Calculated properties

compound  case  method  remark  result
the aqueous cleavage of the Mo-O bond of MoO2(OH)-OMoO2OH (a cluster model of MoO3) by Cl⁻  3 further explicit waters, etchant at 1 mol/L, a path on which the metal first binds the new group  ωB97M-V/SMD//B3LYP-D4  this method missed its lab check; includes the metal's uptake of water; the metal may hold too few waters; forms with a further bridge, which can be much lower, were left out  Gibbs energy change ΔG for forming the prereaction complex from the separated reactants at 25 °C -7.8 kJ/mol; ΔG_TS1 relative to the sum of the isolated reactants (Mo–Cl bond making, T = 25 °C) 25.3 kJ/mol; G_rel of the intermediate after coordination of a new non-water ligand to the metal and before bond cleavage (25 °C, reference: separated reactants) 9.0 kJ/mol; ΔG(separated reactants → product complex) at 25 °C 12.3 kJ/mol
scission of the Si-N bond of SiF3-NHSiH3 (a Si3N4 model cluster) by HF2⁻ in aqueous solution  no further explicit waters, etchant at 1 mol/L, associative path  ωB97M-V/C-PCM//B3LYP-D4  this method missed its lab check; with so few waters the separated reactants lie too high, so the etchant seems too reactive  Gibbs energy change ΔG for forming the prereaction complex from the separated reactants at 25 °C 10.9 kJ/mol; ΔG_TS1 relative to the sum of the isolated reactants (Si–F bond making, T = 25 °C) 15.6 kJ/mol; free energy of intermediate 1 (adduct) at 25 °C with respect to the separated reactants -35.0 kJ/mol; G(TS2) − G(separated reactants) for the Si–F bond-forming and H-transfer step at 25 °C 7.5 kJ/mol; relative Gibbs energy of the adduct INT2 (25 °C, separated reactants as zero) -98.7 kJ/mol; ΔG(separated reactants → product complex) at 25 °C -78.0 kJ/mol
cleavage of the Zr–O bond of the zirconium silicate cluster model Zr(OH)3-OSi(OH)3 by HF2⁻ in water  3 additional explicit H₂O, etchant at 1 mol L⁻¹, path starting with binding of the new group at the metal center  PBE0-D3(BJ)/SMD//B3LYP-D4  this method missed its lab check; includes the metal's uptake of water; the metal may hold too few waters; forms with a further bridge, which can be much lower, were left out  Gibbs energy change ΔG for forming the prereaction complex from the separated reactants at 25 °C -35.3 kJ/mol; ΔG_TS1 relative to the sum of the isolated reactants (Zr–F bond making, T = 25 °C) -1.6 kJ/mol; G(first intermediate) − G(separated reactants) at 25 °C (intermediate with the bond intact and a new non-water group on the metal) -72.2 kJ/mol; Gibbs free energy of TS2 (Zr–F bond formation) relative to the separated reactants at 25 °C -38.0 kJ/mol; relative free energy of the bond-intact second intermediate bearing a new non-aqua ligand on the metal (25 °C, sum of isolated reactants set to zero) -93.3 kJ/mol; Gibbs free energy change at 25 °C from the separated reactants to the third transition state (2 H transfers) -58.3 kJ/mol
SiHF-Si + HF reaction in water (Si–Si cleavage, (100)-like edge of the H-capped Si10 cage)  3 extra explicit H2O, [etchant] = 1 M, associative pathway  PBE0-D3(BJ)/SMD//B3LYP-D4  this method missed its lab check  Gibbs energy change ΔG for forming the prereaction complex from the separated reactants at 25 °C 26.3 kJ/mol; free energy of intermediate 1 (adduct) at 25 °C with respect to the separated reactants 34.1 kJ/mol; free energy of the second transition state (Si–Si bond breaking) with respect to the isolated reactants at 25 °C 76.7 kJ/mol; relative Gibbs energy ΔG of INT2 (bond cleaved, incoming group bound to the central atom, 25 °C, separated reactants as zero) 65.4 kJ/mol; ΔG(separated reactants → product complex) at 25 °C -30.9 kJ/mol
aqueous-phase reaction of F⁻/NH4⁺ with the low-k OSG model cluster Si(OH)3–CH3 that breaks the Si–C bond  associative mechanism, 3 additional explicit waters, preformed etchant complex at 1 mol/L  DLPNO-CCSD(T)/CBS//B3LYP-D4 plus ωB97M-V/SMD solvation  this method missed its lab check  Gibbs energy change ΔG for forming the prereaction complex from the separated reactants at 25 °C 16.9 kJ/mol; ΔG_TS1 relative to the sum of the isolated reactants (Si–F bond making, T = 25 °C) 60.6 kJ/mol; free energy ΔG of the reaction intermediate referenced to infinitely separated reactants (adduct, 25 °C) 43.6 kJ/mol; G_rel(TS2) at 25 °C (Si–C bond rupture and H transfer, separated reactants = 0) 167.4 kJ/mol; ΔG(separated reactants → product complex) at 25 °C -68.4 kJ/mol
the aqueous cleavage of the Si-N bond of Si(NHSiH3)(NH2)2-NH2 (a cluster model of silicon nitride) by HF2⁻  3 further explicit waters, etchant at 1 mol/L, associative path  r2SCAN-D4/SMD//B3LYP-D4  this method missed its lab check  Gibbs energy change ΔG for forming the prereaction complex from the separated reactants at 25 °C 8.0 kJ/mol; ΔG_TS1 relative to the sum of the isolated reactants (Si–F bond making, T = 25 °C) 22.1 kJ/mol; free energy ΔG of the reaction intermediate referenced to infinitely separated reactants (adduct, 25 °C) -33.1 kJ/mol; relative free energy of TS2 at 25 °C (Si-N cleavage, separated reactants taken as zero) -17.9 kJ/mol; ΔG(separated reactants → product complex) at 25 °C -40.5 kJ/mol
In-P bond oxidation in an aqueous medium with HO2⁻ as the oxidant (InP represented by an In(OH)2(H2O)-PH2 cluster)  1 M etchant, +3 explicit H2O, multi-step oxidation  ωB97M-V/C-PCM//B3LYP-D4  this method missed its lab check; includes the metal's uptake of water; the metal may hold too few waters  Gibbs energy change ΔG for forming the prereaction complex from the separated reactants at 25 °C -59.9 kJ/mol; Gibbs energy of the first intermediate relative to the separated reactants (with the bond whole and no new group other than water on the metal after the oxidant has split, 25 °C) -361.2 kJ/mol; Gibbs free energy of TS2 (In–O bond formation) relative to the separated reactants at 25 °C -349.5 kJ/mol; Gibbs energy of the second intermediate relative to the separated reactants (with the bond whole and a new group other than water on the metal after the oxidant has split, 25 °C) -352.0 kJ/mol; Gibbs free energy change at 25 °C from the separated reactants to the third transition state (2 H transfers) -329.0 kJ/mol; Gibbs energy of the third intermediate relative to the separated reactants (with the bond whole and a new group other than water on the metal after the oxidant has split, 25 °C) -344.3 kJ/mol
Si(OH)3-OGe(OH)3 + HF2⁻ reaction (aqueous, Si-O cleavage, SiGe oxide cluster model)  3 extra explicit H2O, [etchant] = 1 M, associative pathway  r2SCAN-D4/SMD//B3LYP-D4  this method missed its lab check  Gibbs energy change ΔG for forming the prereaction complex from the separated reactants at 25 °C -13.4 kJ/mol; ΔG‡(TS1) vs. separated reactants (Si–F formation + H transfer, 25 °C) 31.1 kJ/mol; free energy of intermediate 1 (adduct) at 25 °C with respect to the separated reactants 6.9 kJ/mol; Gibbs free energy of the second transition state (H transfer) relative to the separated reactants at 25 °C 14.3 kJ/mol; relative Gibbs energy of the adduct INT2 (25 °C, separated reactants as zero) 17.4 kJ/mol; Gibbs free energy of TS3 (Si-O bond cleavage) relative to the separated reactants at 25 °C 19.5 kJ/mol
the aqueous oxidation of the Ga-As bond of Ga(OH)2(H2O)-AsH2 (a cluster model of GaAs) by H2O2  3 further explicit waters, etchant at 1 mol/L, multistep oxidation  PBE0-D3(BJ)/SMD//B3LYP-D4  this method missed its lab check; includes the metal's uptake of water; the metal may hold too few waters  Gibbs energy change ΔG for forming the prereaction complex from the separated reactants at 25 °C -12.4 kJ/mol; Gibbs energy of the first transition state relative to the separated reactants (As-O forms, O-O breaks and 2 H transfers, 25 °C) 83.9 kJ/mol; Gibbs energy of the first intermediate relative to the separated reactants (with the bond whole and no new group other than water on the metal after the oxidant has split, 25 °C) -258.5 kJ/mol; free energy of the second transition state (2 hydrogen transfers) with respect to the isolated reactants at 25 °C -259.4 kJ/mol; Gibbs energy of the second intermediate relative to the separated reactants (with the bond whole and no new group other than water on the metal after the oxidant has split, 25 °C) -276.4 kJ/mol; Gibbs energy of the third transition state relative to the separated reactants (Ga-O forms and Ga-As breaks, 25 °C) -249.9 kJ/mol
aqueous-phase rupture of the Si–O linkage in SiF3-OSi(OH)3, a cluster mimicking SiO2, by a pair of HF molecules  associative mechanism, 3 additional explicit waters, preformed etchant complex at 1 mol/L  LC-ωPBE-D3(BJ)/SMD//B3LYP-D4  this method missed its lab check  Gibbs energy change ΔG for forming the prereaction complex from the separated reactants at 25 °C 22.7 kJ/mol; ΔG‡(TS1) vs. separated reactants (Si–F formation + H transfer, 25 °C) 40.6 kJ/mol; free energy of intermediate 1 (adduct) at 25 °C with respect to the separated reactants 1.4 kJ/mol; G(TS2) − G(separated reactants) for the Si–F bond-forming and H-transfer step at 25 °C 38.2 kJ/mol; relative Gibbs energy of the adduct INT2 (25 °C, separated reactants as zero) 7.5 kJ/mol; free energy of the H-transfer transition state TS3 relative to the isolated reactants at 25 °C 12.4 kJ/mol
aqueous-phase reaction of H2O with the hydrogen-terminated Si10 cage that cleaves the SiF2-Si bond at an edge site representing the (100) surface  associative reaction in pure water with 3 more waters included explicitly  LC-ωPBE-D3(BJ)/SMD//B3LYP-D4  this method missed its lab check  Gibbs energy change ΔG for forming the prereaction complex from the separated reactants at 25 °C 28.2 kJ/mol; ΔG‡(TS1) vs. separated reactants (Si–O formation + H transfer, 25 °C) 40.1 kJ/mol; free energy of intermediate 1 (adduct) at 25 °C with respect to the separated reactants 26.4 kJ/mol; free energy of the second transition state (Si–Si bond breaking) with respect to the isolated reactants at 25 °C 70.8 kJ/mol; relative Gibbs energy ΔG of INT2 (bond cleaved, incoming group bound to the central atom, 25 °C, separated reactants as zero) 63.3 kJ/mol; Gibbs free energy change at 25 °C from the separated reactants to the third transition state (2 H transfers) 66.8 kJ/mol
Al-N bond breaking by H2O in the water-solvated Al(OH)2(H2O)-NHAl(OH)2(H2O) cluster model of AlN  +3 explicit H2O, pure H2O, hydrolysis  r2SCAN-D4/SMD//B3LYP-D4  this method missed its lab check; includes the metal's uptake of water; the metal may hold too few waters; forms with a further bridge, which can be much lower, were left out  Gibbs energy change ΔG for forming the prereaction complex from the separated reactants at 25 °C -18.2 kJ/mol; relative Gibbs free energy of the Al–N cleavage TS at 25 °C (separated reactants = 0) 38.9 kJ/mol; ΔG(separated reactants → product complex) at 25 °C -58.2 kJ/mol